{"formula": "LuYAl2O6", "sg": "P4/mmm", "case": "6 GPa", "xc": "AM05", "electron effective mass [mₑ]": 0.44}
{"formula": "cubic K2SnCl6", "sg": "Fm-3m", "xc": "WC", "electron effective mass [mₑ]": 0.47}
{"formula": "argutite (GeO2)", "case": "+1.6% strain along [100], no Poisson relaxation", "xc": "GGA-PBEsol", "electron effective mass [mₑ]": 0.21}
{"formula": "KLaHf2O6", "sg": "P4/mmm", "xc": "r2SCAN+D3(BJ)-ATM", "electron effective mass [mₑ]": 1.13}
{"formula": "InGaAlN3", "sg": "Cm", "xc": "LDA", "electron effective mass [mₑ]": 0.18}
{"formula": "Mg4HfSnSi2N8", "sg": "P1", "xc": "GGA-PBE", "electron effective mass [mₑ]": 0.34}
{"formula": "GaAl2BN4", "sg": "P-6m2", "xc": "PBE+D3(BJ)", "electron effective mass [mₑ]": 0.29}
{"formula": "AgLi6BiO6", "sg": "R-3m", "xc": "GGA-PBE", "electron effective mass [mₑ]": 0.33}
{"formula": "Zn3MoN4", "sg": "Pmc2_1", "xc": "r²SCAN", "remark": "doubtful", "electron effective mass [mₑ]": 0.89}
{"formula": "Zn3SSe2", "sg": "Cmc21", "case": "-1.5% biaxial strain in the (100) plane", "xc": "GGA-PBE", "electron effective mass [mₑ]": 0.12}
{"formula": "SnO2", "sg": "C2", "case": "biaxially strained by -2% in the (001) plane", "xc": "GGA-PBEsol", "electron effective mass [mₑ]": 0.57, "experiment": "unstrained SnO2 (P42/mnm): electron mass = 0.3 m_e (density-of-states)"}
{"formula": "HSnPO3", "case": "sheet, +2.25% uniaxial strain in its plane, at right angles to a shortest lattice vector", "xc": "SCAN", "electron effective mass [mₑ]": 1.73}